DFT results

LAK on r²SCAN geometries gives an O atom (neighbours Ga at 1.90 Å (which has 4 O), Ga at 1.95 Å (4 O), Zn at 2.09 Å (4 O), In at 2.27 Å (2 O); 2.98 Å from the defect) at an O vacancy holding one H (charge -1; as H on metal; the missing O was bonded to 2 In and 2 Zn; nearest metals Zn at 1.7 Å, Zn at 1.9 Å, In at 2.7 Å, In at 2.7 Å and Ga at 3.2 Å) in melt-quenched amorphous InGaZnO4 (quench rate 270 K/ps) (remark: such values missed their lab check; a learned potential made the glass; metals trap two of the electrons, and in HSE06 such forms are almost never as stable as charge +1; includes a lasting rearrangement of the glass) a nuclear quadrupole coupling constant C_Q of ¹⁷O of 2.69 MHz and an electric-field-gradient (EFG) asymmetry η of 0.42.